Relaxed structures from a DFT study of Si on Ga's site at the Ga core of the perfect 60° dislocation in GaAs (F-43m)

They can include metastable forms and reference structures, such as a clean host or a free molecule. Learned potentials proposed many of the starting structures, and made any amorphous part.

The defect in the dipole's cell (As288Ga287Si, charge +1, net moment 0.6 μB), relaxed in r2SCAN:
576
Lattice="18.9511 -19.7375 -0.8986 22.6495 19.7375 0.508 0 0 16.0337" pbc="T T T"
As 24.785 -0.437 -0.214
As 23.014 -3.709 0.013
Ga 18.337 -2.878 -0.004
Ga 25.32 -2.866 0.015
Ga 23.182 -6.17 0.141
As 16.097 -3.752 0.084
As 20.642 -16.858 0.208
Ga 23.023 -16.022 0.205
As 23.189 -13.555 0.235
As 25.608 -10.269 0.23
Ga 20.929 -9.451 0.221
As 20.874 -6.99 0.162
As 27.962 -6.911 0.205
Ga 16.268 -6.193 0.222
As 30.356 -3.423 0.18
Ga 16.127 -16.033 0.265
As 16.276 -13.581 0.327
Ga 25.554 -12.761 0.251
Ga 18.58 -12.739 0.264
As 18.624 -10.283 0.266
Ga 27.954 -9.433 0.271
Ga 30.305 -5.984 0.272
Ga 14.068 -9.481 0.386
As 14.011 -7.058 0.389
Ga 11.644 -3.016 0.412
As 11.136 -0.642 0.383
As 11.782 -10.287 0.514
Ga 32.911 -2.761 0.461
Ga 9.474 -6.368 0.621
As 7.16 -7.047 0.728
As 9.47 -3.986 0.747
As 33.634 -0.368 0.661
As 40.424 -0.435 0.659
Ga 35.998 0.428 0.668
As 36.471 2.86 0.836
Ga 5.17 -2.853 0.877
Ga 1.196 0.443 1.045
Ga 32.122 3.992 1.013
Ga 34.438 7.045 0.962
As 5.707 -0.438 1.071
Ga 8.132 0.334 1.067
As 8.82 2.746 1.138
As 32.117 6.376 1.062
Si 30.279 0.932 1.242
Ga 29.811 10.283 1.169
As 29.838 3.227 1.253
Ga 11.356 3.452 1.267
As 11.313 6.003 1.252
Ga 13.65 6.923 1.329
Ga 27.549 7.089 1.27
As 13.656 9.444 1.276
As 27.516 9.507 1.274
Ga 16.001 10.268 1.348
As 16.062 12.756 1.348
Ga 25.329 13.592 1.343
Ga 25.446 3.746 1.422
As 18.403 6.151 1.414
As 25.306 6.191 1.37
Ga 20.709 6.982 1.413
As 20.667 9.444 1.38
Ga 22.971 10.282 1.358
As 23.026 12.74 1.381
Ga 18.421 13.554 1.392
As 25.503 16.044 1.42
As 14.445 -0.54 1.547
As 16.251 2.835 1.468
As 23.209 2.863 1.524
Ga 18.554 3.686 1.502
As 18.619 16.02 1.451
Ga 20.993 16.864 1.461
Ga 16.676 0.387 1.672
As 21.359 -0.439 1.763
As 28.323 -0.266 1.778
Ga 23.615 0.424 1.756
As 19.518 -3.715 2.023
Ga 21.796 -2.88 1.987
As 26.625 -3.615 2.061
Ga 14.931 -2.925 2.069
Ga 28.977 -2.712 2.101
Ga 19.536 -16.019 2.22
Ga 22.041 -12.727 2.24
As 22.097 -10.26 2.228
Ga 24.43 -9.44 2.224
As 17.419 -7.015 2.226
As 24.4 -6.96 2.159
Ga 19.699 -6.171 2.157
Ga 26.73 -6.108 2.183
As 17.199 -16.883 2.258
As 19.71 -13.56 2.262
Ga 15.168 -12.739 2.342
As 29.117 -10.316 2.293
Ga 17.48 -9.463 2.275
As 31.475 -6.887 2.305
As 15.194 -10.302 2.374
Ga 12.871 -6.264 2.41
Ga 33.852 -6.124 2.447
As 12.747 -3.852 2.397
Ga 10.638 -9.519 2.542
As 34.009 -3.641 2.498
Ga 32.422 0.724 2.5
As 10.613 -7.122 2.599
Ga 36.443 -2.869 2.56
As 36.98 -0.44 2.691
Ga 39.357 0.42 2.68
Ga 6.074 -6.205 2.757
Ga 8.462 -3.09 2.793
Ga 35.425 3.766 2.845
As 6.159 -3.774 2.857
As 35.523 6.193 2.94
As 2.27 -0.414 3.043
As 33.124 3.041 2.961
As 9.048 -0.724 3.094
Ga 4.648 0.439 3.073
As 5.202 2.866 3.106
Ga 7.651 3.623 3.136
Ga 30.987 7.121 3.102
As 7.758 6.115 3.161
Ga 10.137 6.892 3.234
As 30.962 9.521 3.153
As 12.667 2.707 3.311
Ga 28.721 3.935 3.298
As 28.703 6.337 3.266
Ga 12.486 10.32 3.258
Ga 26.388 10.314 3.293
As 26.423 12.749 3.334
Ga 13.147 0.238 3.43
Ga 14.988 3.637 3.429
As 14.877 6.122 3.358
As 21.878 6.161 3.425
Ga 17.205 6.965 3.404
Ga 24.156 7.008 3.378
As 17.178 9.442 3.363
As 24.11 9.458 3.357
Ga 19.507 10.262 3.384
As 19.571 12.728 3.395
Ga 21.899 13.564 3.394
Ga 24.432 16.89 3.439
As 19.765 2.857 3.533
As 26.567 2.935 3.461
Ga 22.04 3.706 3.511
As 22.097 16.023 3.456
As 17.896 -0.445 3.725
Ga 20.157 0.41 3.724
Ga 27.081 0.54 3.746
As 24.856 -0.415 3.784
As 23.023 -3.699 4.019
Ga 18.336 -2.879 4.005
Ga 25.33 -2.855 4.024
Ga 23.186 -6.164 4.147
As 16.097 -3.753 4.092
As 20.643 -16.858 4.216
Ga 23.023 -16.022 4.213
As 23.188 -13.555 4.243
As 25.606 -10.27 4.238
Ga 20.928 -9.449 4.229
As 20.878 -6.987 4.169
As 27.956 -6.914 4.212
Ga 16.268 -6.194 4.23
As 30.328 -3.431 4.186
Ga 16.101 -16.039 4.265
As 16.267 -13.584 4.332
Ga 25.553 -12.762 4.259
Ga 18.573 -12.741 4.27
As 18.623 -10.284 4.274
Ga 27.952 -9.435 4.277
Ga 30.295 -5.988 4.274
Ga 14.067 -9.483 4.393
As 14.011 -7.06 4.397
Ga 11.645 -3.016 4.421
As 11.137 -0.642 4.393
As 11.783 -10.294 4.521
Ga 32.843 -2.715 4.474
Ga 9.475 -6.367 4.631
As 33.337 -0.264 4.59
Ga 35.812 0.45 4.645
As 7.162 -7.047 4.738
As 40.433 -0.44 4.668
As 9.471 -3.985 4.756
As 36.431 2.861 4.833
Ga 5.17 -2.855 4.886
Ga 32.129 3.955 5.015
Ga 34.439 7.037 4.968
As 5.707 -0.438 5.08
Ga 8.133 0.334 5.075
Ga 1.2 0.443 5.053
As 8.82 2.746 5.146
As 32.128 6.346 5.072
As 29.893 3.123 5.231
Ga 29.813 10.284 5.181
Ga 11.355 3.452 5.276
As 11.313 6.003 5.26
Ga 13.649 6.923 5.337
Ga 27.551 7.096 5.286
As 13.655 9.445 5.283
As 27.517 9.511 5.286
As 18.404 6.151 5.424
As 25.307 6.196 5.385
Ga 20.71 6.981 5.425
As 20.668 9.443 5.39
Ga 16 10.269 5.356
Ga 22.972 10.281 5.369
As 23.027 12.739 5.391
As 16.063 12.757 5.355
Ga 18.422 13.554 5.401
Ga 25.331 13.589 5.356
As 25.504 16.042 5.43
As 16.253 2.835 5.478
As 23.202 2.861 5.537
Ga 18.557 3.685 5.512
Ga 25.431 3.752 5.464
As 18.619 16.018 5.457
Ga 20.993 16.86 5.468
As 14.446 -0.541 5.557
Ga 16.677 0.387 5.683
Ga 23.635 0.423 5.747
As 21.373 -0.437 5.763
As 28.266 -0.358 5.8
As 19.521 -3.713 6.031
Ga 21.8 -2.879 5.994
As 26.604 -3.654 6.073
Ga 14.932 -2.926 6.078
Ga 28.951 -2.773 6.128
Ga 30.244 0.908 6.121
Ga 19.524 -16.022 6.223
Ga 22.036 -12.732 6.246
As 22.091 -10.266 6.236
Ga 24.423 -9.451 6.232
As 17.422 -7.012 6.234
As 24.389 -6.974 6.168
Ga 19.701 -6.169 6.165
Ga 26.716 -6.134 6.194
As 17.183 -16.884 6.256
As 19.704 -13.564 6.268
As 29.116 -10.315 6.3
Ga 17.483 -9.459 6.283
As 31.473 -6.883 6.309
Ga 15.176 -12.731 6.352
As 15.198 -10.296 6.383
Ga 12.871 -6.266 6.418
Ga 33.849 -6.113 6.444
As 12.748 -3.853 6.405
Ga 10.639 -9.523 6.549
As 34.003 -3.623 6.478
As 10.614 -7.125 6.607
Ga 36.437 -2.858 6.557
As 36.92 -0.421 6.637
Ga 39.319 0.422 6.655
Ga 6.074 -6.207 6.767
Ga 8.462 -3.092 6.801
Ga 32.557 0.724 6.757
As 6.16 -3.776 6.866
Ga 35.452 3.786 6.865
As 33.164 3.078 6.991
As 35.535 6.208 6.953
As 9.047 -0.725 7.102
As 2.271 -0.413 7.051
Ga 4.649 0.44 7.082
As 5.202 2.866 7.113
Ga 7.651 3.624 7.144
Ga 30.996 7.109 7.105
Ga 28.757 3.922 7.245
As 7.758 6.115 7.169
Ga 10.138 6.893 7.242
As 30.965 9.512 7.16
As 12.666 2.706 7.319
As 28.711 6.325 7.269
Ga 12.485 10.322 7.264
Ga 26.393 10.304 7.312
As 26.426 12.741 7.347
Ga 13.146 0.237 7.438
Ga 14.987 3.636 7.437
As 14.876 6.122 7.366
As 21.882 6.158 7.437
Ga 17.204 6.965 7.412
Ga 24.16 7.009 7.394
As 17.178 9.442 7.369
As 24.111 9.458 7.369
Ga 19.506 10.263 7.392
As 19.57 12.729 7.403
Ga 21.898 13.564 7.402
Ga 24.43 16.892 7.446
As 19.768 2.856 7.545
As 26.597 2.915 7.465
Ga 22.042 3.702 7.529
As 22.096 16.023 7.464
As 17.907 -0.443 7.733
Ga 20.172 0.411 7.732
As 24.822 -0.433 7.803
Ga 27.041 0.496 7.758
As 23.017 -3.707 8.03
Ga 18.339 -2.877 8.013
Ga 25.325 -2.87 8.036
As 16.099 -3.752 8.1
As 20.636 -16.858 8.22
Ga 23.019 -16.023 8.219
As 25.605 -10.273 8.246
Ga 20.927 -9.451 8.238
As 20.874 -6.99 8.178
As 27.957 -6.92 8.222
Ga 16.269 -6.193 8.238
Ga 23.182 -6.17 8.157
As 30.337 -3.436 8.202
Ga 16.114 -16.037 8.278
As 16.272 -13.582 8.342
As 23.186 -13.556 8.25
Ga 25.551 -12.764 8.267
Ga 18.576 -12.74 8.28
As 18.622 -10.284 8.283
Ga 27.952 -9.439 8.286
Ga 30.299 -5.992 8.285
Ga 14.069 -9.482 8.402
As 14.012 -7.059 8.406
Ga 11.644 -3.018 8.429
As 11.136 -0.645 8.4
As 11.784 -10.291 8.531
Ga 32.878 -2.747 8.488
Ga 9.474 -6.371 8.639
As 7.162 -7.054 8.746
As 40.407 -0.431 8.654
As 33.521 -0.33 8.699
Ga 35.917 0.439 8.682
As 9.47 -3.988 8.764
As 36.454 2.865 8.849
Ga 5.171 -2.853 8.893
Ga 32.132 3.962 9.035
Ga 34.441 7.041 8.979
As 5.71 -0.438 9.087
Ga 8.134 0.334 9.084
Ga 1.185 0.445 9.051
As 32.129 6.352 9.087
As 8.82 2.746 9.154
As 29.892 3.123 9.232
Ga 29.814 10.275 9.188
Ga 11.355 3.453 9.283
As 11.313 6.004 9.268
Ga 13.649 6.924 9.345
Ga 27.57 7.056 9.306
As 13.654 9.446 9.29
As 27.525 9.483 9.3
As 18.402 6.15 9.43
As 25.315 6.185 9.395
Ga 20.708 6.981 9.431
As 20.666 9.443 9.397
Ga 15.998 10.273 9.36
Ga 22.969 10.282 9.377
As 23.026 12.739 9.398
As 16.059 12.763 9.355
Ga 18.419 13.559 9.405
Ga 25.329 13.594 9.361
As 25.504 16.045 9.436
As 16.25 2.834 9.485
As 23.222 2.859 9.549
Ga 18.553 3.685 9.52
Ga 25.461 3.74 9.47
As 18.614 16.026 9.456
Ga 20.988 16.866 9.472
As 14.445 -0.541 9.563
Ga 16.677 0.387 9.688
As 21.377 -0.437 9.781
As 28.275 -0.361 9.812
Ga 23.64 0.42 9.777
As 19.52 -3.713 10.04
Ga 21.799 -2.879 10.005
As 26.605 -3.658 10.083
Ga 14.931 -2.926 10.086
Ga 28.952 -2.773 10.138
Ga 30.279 0.888 10.059
Ga 19.533 -16.02 10.234
As 22.092 -10.266 10.244
Ga 24.423 -9.452 10.24
As 17.421 -7.012 10.243
As 24.389 -6.976 10.177
Ga 19.701 -6.169 10.174
Ga 26.717 -6.137 10.202
As 17.196 -16.882 10.269
As 19.708 -13.562 10.277
Ga 22.038 -12.732 10.256
As 29.116 -10.318 10.31
Ga 17.484 -9.459 10.292
As 31.473 -6.889 10.321
Ga 15.179 -12.73 10.361
As 15.199 -10.296 10.392
Ga 12.871 -6.266 10.427
As 12.747 -3.854 10.414
Ga 33.852 -6.131 10.457
As 34.014 -3.648 10.5
Ga 10.638 -9.525 10.559
As 10.613 -7.126 10.617
Ga 36.449 -2.87 10.572
As 36.98 -0.438 10.675
Ga 39.359 0.422 10.68
Ga 32.582 0.723 10.738
Ga 6.073 -6.205 10.771
Ga 8.461 -3.092 10.809
As 6.159 -3.774 10.873
Ga 35.454 3.788 10.874
As 2.267 -0.411 11.049
As 33.167 3.077 11.007
As 35.537 6.209 10.963
As 9.047 -0.725 11.111
Ga 4.646 0.44 11.085
As 5.2 2.866 11.12
Ga 30.995 7.107 11.119
Ga 7.65 3.623 11.152
As 7.757 6.114 11.177
As 30.964 9.509 11.171
As 12.665 2.707 11.327
Ga 28.802 3.846 11.319
As 28.731 6.271 11.296
Ga 10.137 6.891 11.251
Ga 12.485 10.318 11.274
Ga 26.389 10.312 11.306
As 26.423 12.747 11.349
Ga 13.146 0.238 11.446
Ga 14.986 3.637 11.445
As 14.875 6.123 11.374
As 21.879 6.159 11.441
Ga 17.203 6.965 11.418
Ga 24.158 7.006 11.397
As 17.176 9.443 11.374
As 24.109 9.457 11.374
Ga 19.504 10.264 11.398
As 19.569 12.73 11.407
Ga 21.897 13.567 11.408
As 19.766 2.857 11.549
As 26.61 2.906 11.487
Ga 22.042 3.703 11.53
As 22.096 16.026 11.466
Ga 24.431 16.893 11.452
As 17.897 -0.445 11.739
Ga 20.158 0.41 11.737
As 24.861 -0.427 11.826
Ga 27.099 0.498 11.801
As 23.019 -3.704 12.039
Ga 18.336 -2.879 12.021
Ga 25.329 -2.868 12.047
As 16.097 -3.753 12.109
As 20.644 -16.857 12.23
Ga 23.024 -16.022 12.228
Ga 20.929 -9.45 12.246
As 20.876 -6.988 12.187
As 27.956 -6.921 12.231
Ga 16.267 -6.194 12.247
Ga 23.184 -6.169 12.166
As 30.33 -3.442 12.215
Ga 16.123 -16.034 12.288
As 23.188 -13.556 12.26
Ga 25.553 -12.764 12.276
Ga 18.58 -12.739 12.289
As 18.624 -10.283 12.291
As 25.606 -10.273 12.255
Ga 27.952 -9.439 12.296
Ga 30.298 -5.996 12.295
As 16.275 -13.58 12.351
Ga 14.066 -9.485 12.411
As 14.01 -7.061 12.414
Ga 11.644 -3.016 12.437
As 11.137 -0.643 12.409
As 11.781 -10.298 12.54
Ga 32.866 -2.771 12.496
Ga 9.474 -6.368 12.646
As 33.526 -0.351 12.671
As 40.442 -0.438 12.669
Ga 35.943 0.445 12.694
As 7.161 -7.047 12.752
As 9.47 -3.986 12.772
Ga 5.169 -2.853 12.901
As 36.458 2.871 12.86
Ga 34.436 7.032 12.989
As 5.703 -0.437 13.094
Ga 8.13 0.334 13.091
Ga 1.206 0.444 13.063
Ga 32.115 3.94 13.05
As 32.124 6.335 13.098
As 8.818 2.745 13.163
Ga 29.811 10.284 13.192
As 29.936 2.979 13.324
Ga 11.354 3.452 13.292
As 11.312 6.003 13.277
Ga 27.554 7.085 13.283
As 13.654 9.444 13.3
As 27.517 9.504 13.293
As 18.402 6.152 13.438
As 25.31 6.185 13.396
Ga 13.648 6.923 13.354
Ga 20.708 6.983 13.438
As 20.666 9.445 13.404
Ga 16 10.265 13.37
Ga 22.969 10.284 13.382
As 23.024 12.742 13.405
As 16.065 12.751 13.366
Ga 18.423 13.551 13.414
Ga 25.328 13.593 13.368
As 25.501 16.046 13.444
As 16.251 2.835 13.493
As 23.21 2.861 13.55
Ga 18.554 3.686 13.526
Ga 25.45 3.737 13.477
As 18.627 16.015 13.466
Ga 21 16.862 13.481
As 14.445 -0.54 13.572
Ga 16.676 0.387 13.697
As 21.361 -0.44 13.779
Ga 23.618 0.421 13.765
As 28.337 -0.344 13.868
As 19.518 -3.714 14.048
Ga 21.797 -2.881 14.012
As 26.608 -3.655 14.092
Ga 14.931 -2.925 14.094
Ga 19.537 -16.02 14.243
Ga 24.424 -9.45 14.249
As 24.389 -6.975 14.186
Ga 19.701 -6.169 14.182
Ga 26.717 -6.133 14.211
Ga 28.952 -2.761 14.154
As 17.202 -16.882 14.279
As 19.71 -13.562 14.287
Ga 22.04 -12.731 14.264
As 22.093 -10.266 14.253
As 29.116 -10.316 14.32
Ga 17.485 -9.458 14.3
As 17.421 -7.011 14.252
As 31.476 -6.887 14.331
Ga 15.184 -12.727 14.37
As 15.2 -10.293 14.401
Ga 12.871 -6.264 14.435
As 12.748 -3.852 14.422
Ga 33.857 -6.137 14.465
As 34.029 -3.657 14.498
Ga 10.638 -9.52 14.565
As 10.613 -7.122 14.624
Ga 36.462 -2.873 14.575
Ga 30.282 0.851 14.645
As 37.01 -0.445 14.674
Ga 39.378 0.42 14.68
Ga 32.758 0.705 14.735
Ga 6.072 -6.205 14.78
Ga 8.46 -3.091 14.817
As 6.158 -3.774 14.881
Ga 35.475 3.794 14.892
As 33.181 3.088 15.019
As 35.541 6.214 14.973
As 9.046 -0.724 15.119
As 2.269 -0.411 15.068
Ga 4.647 0.44 15.099
As 5.202 2.867 15.13
Ga 30.983 7.123 15.112
Ga 7.651 3.623 15.162
Ga 28.758 3.943 15.23
As 7.758 6.115 15.187
As 30.962 9.523 15.174
As 12.666 2.707 15.336
As 28.699 6.343 15.277
Ga 10.137 6.892 15.26
Ga 12.486 10.319 15.284
Ga 26.389 10.31 15.314
As 14.876 6.122 15.383
As 21.879 6.16 15.448
Ga 17.204 6.965 15.428
Ga 24.158 7.01 15.399
As 17.177 9.442 15.387
As 24.108 9.459 15.38
Ga 19.506 10.263 15.408
As 19.57 12.729 15.42
As 26.423 12.746 15.357
Ga 21.898 13.566 15.419
Ga 13.146 0.238 15.455
As 26.607 2.902 15.476
Ga 14.987 3.637 15.453
Ga 22.038 3.703 15.536
As 22.096 16.025 15.481
Ga 24.431 16.893 15.464
As 19.763 2.857 15.557
As 17.9 -0.444 15.749
Ga 20.162 0.411 15.746
Ga 27.007 0.458 15.761
